Calculated properties

compound, space group, theory, result
TiMo2Ru, Immm, r2SCAN meta-GGA, electrical resistivity at 300 K 10.3 micro-ohm cm
CuAl3, P-3m1, r2SCAN meta-GGA, cell parameter a 2.779 Å; c-axis lattice parameter 8.757 Å; mass per unit volume 4.097 g/cm^3; average nearest-neighbor distance ⟨dNN⟩ 2.642 Å